Computed values

Task: estimate the SG4 result for intermetallic V<sub>6</sub>AgAu (Pm-3).
Answer: volume 13.9 Å³/atom

Q: What does TM give for lanthanum bismuthide (P4/mmm) (at 6 GPa) (remark: doubtful)?
A: The mean Fermi velocity is 3.822 10⁵ m/s.